With r²SCAN+rVV10, we obtain for the reaction WF6 → WF5* + F* (dissociative adsorption) on uncovered Re(0001) surface (A = 1.05 nm² per surface cell) (remark: the saddle covers only a later part of the step) a Bader charge of the reacting Re atom at the transition state of 0.14 e, a Bader charge of the reacting W atom at the transition state of 2.55 e and a Bader charge of the reacting F atom at the transition state of -0.68 e.